Computed values

Crystal & Space group & Theory & Result \\
\hline
tetragonal InLa$_{2}$Pt$_{4}$Zn$_{3}$ & P-4m2 & r2SCAN & number of 5d electrons per lanthanum atom in filled states 2.1; DOS-weighted average of E − E$_{F}$ over occupied La 5d states -2.91 eV; number of 4f electrons per lanthanum atom in filled states 0.2; DOS-weighted average of E − E$_{F}$ over occupied La 4f states -2.19 eV; number of 5d electrons per platinum atom in filled states 9.2; DOS-weighted average of E − E$_{F}$ over occupied Pt 5d states -3.36 eV \\
Nb2IrGa & Pmmm & r2SCAN & number of 4p electrons per gallium atom in filled states 2.3; DOS-weighted average of E − E$_{F}$ over occupied Ga 4p states -3.45 eV \\
cubic F$_{6}$K$_{2}$MoNa & Fm-3m & r2SCAN+U & number of 3p electrons per potassium atom in filled states 6.0; centroid of the occupied K 3p PDOS (E$_{VBM}$ = 0) -12.87 eV; number of 4d electrons per molybdenum atom in filled states 3.9; centroid of the occupied Mo 4d PDOS (E$_{VBM}$ = 0) -2.54 eV; number of 2p electrons per fluorine atom in filled states 5.7; centroid of the occupied F 2p PDOS (E$_{VBM}$ = 0) -4.25 eV \\
monoclinic C$_{6}$H$_{4}$Br$_{2}$S$_{3}$ & P2$_{1}$/c & r2SCAN+rVV10 & number of 2p electrons per carbon atom in filled states 3.1; number of 1s electrons per hydrogen atom in filled states 0.6; centroid of the occupied H 1s PDOS (E$_{VBM}$ = 0) -6.13 eV; number of 3p electrons per sulfur atom in filled states 4.0; centroid of the occupied S 3p PDOS (E$_{VBM}$ = 0) -3.75 eV; number of 4p electrons per bromine atom in filled states 5.0 \\
rhombohedral Au$_{8}$Bi$_{3}$Sr & R3m & r2SCAN & number of 5d electrons per gold atom in filled states 9.8; DOS-weighted average of E − E$_{F}$ over occupied Au 5d states -4.40 eV; number of 6s electrons per bismuth atom in filled states 2.0; DOS-weighted average of E − E$_{F}$ over occupied Bi 6s states -10.92 eV; number of 6p electrons per bismuth atom in filled states 3.3; DOS-weighted average of E − E$_{F}$ over occupied Bi 6p states -3.14 eV \\
triclinic C$_{4}$H$_{8}$N$_{10}$O$_{2}$ & P-1 & r2SCAN+rVV10 & number of 2p electrons per nitrogen atom in filled states 3.4; centroid of the occupied N 2p PDOS (E$_{VBM}$ = 0) -5.44 eV \\
tetragonal In$_{3}$Zr & I4/mmm & r2SCAN & number of 4d electrons per zirconium atom in filled states 3.3; DOS-weighted average of E − E$_{F}$ over occupied Zr 4d states -1.62 eV; number of 5s electrons per indium atom in filled states 1.1; DOS-weighted average of E − E$_{F}$ over occupied In 5s states -5.53 eV; number of 5p electrons per indium atom in filled states 2.0; DOS-weighted average of E − E$_{F}$ over occupied In 5p states -3.23 eV \\
orthorhombic NiSi$_{2}$Zr & Cmcm & r2SCAN & number of 4d electrons per zirconium atom in filled states 3.2; DOS-weighted average of E − E$_{F}$ over occupied Zr 4d states -2.99 eV; number of 3d electrons per nickel atom in filled states 8.9; DOS-weighted average of E − E$_{F}$ over occupied Ni 3d states -3.18 eV; number of 3p electrons per silicon atom in filled states 2.9; DOS-weighted average of E − E$_{F}$ over occupied Si 3p states -4.78 eV \\
hexagonal CaGe$_{2}$Ir$_{3}$ & P6/mmm & r2SCAN & number of 5d electrons per iridium atom in filled states 8.2; DOS-weighted average of E − E$_{F}$ over occupied Ir 5d states -2.84 eV; number of 4s electrons per germanium atom in filled states 1.4; DOS-weighted average of E − E$_{F}$ over occupied Ge 4s states -9.94 eV; number of 4p electrons per germanium atom in filled states 2.9; DOS-weighted average of E − E$_{F}$ over occupied Ge 4p states -4.56 eV \\
monoclinic CuKSSeTeTi & P2$_{1}$/m & r2SCAN & number of 3p electrons per potassium atom in filled states 6.0; centroid of the occupied K 3p PDOS (E$_{VBM}$ = 0) -14.79 eV; number of 3d electrons per copper atom in filled states 9.7; centroid of the occupied Cu 3d PDOS (E$_{VBM}$ = 0) -2.70 eV; number of 3d electrons per titanium atom in filled states 2.7; centroid of the occupied Ti 3d PDOS (E$_{VBM}$ = 0) -3.07 eV \\
triclinic C$_{2}$N$_{7}$O$_{6}$Rb & P-1 & r2SCAN & number of 2p electrons per oxygen atom in filled states 4.3; centroid of the occupied O 2p PDOS (E$_{VBM}$ = 0) -3.74 eV \\
rhombohedral GaNi$_{8}$Zr$_{3}$ & R3m & r2SCAN & number of 4p electrons per gallium atom in filled states 2.6; DOS-weighted average of E − E$_{F}$ over occupied Ga 4p states -3.74 eV \\